DFT results

[GGA-PBEsol] YTeF [Cmcm]: hole mass (harmonic mean over directions) = 0.402 m_e, shear modulus (Hill average) = 23.91 GPa, Young's modulus (Hill average) = 61.52 GPa, highest zone-centre vibration of the computed cell = 431.4 cm⁻¹, Poisson's ratio (Hill average) = 0.287, longitudinal speed of sound in a polycrystal = 3.837 km/s
[GGA-PBEsol] CaMg2Te3 [Immm]: hole mass (harmonic mean over directions) = 0.307 m_e, shear modulus (Hill average) = 27.94 GPa, Young's modulus (Hill average) = 69.71 GPa, Poisson's ratio (Hill average) = 0.248, longitudinal speed of sound in a polycrystal = 4.197 km/s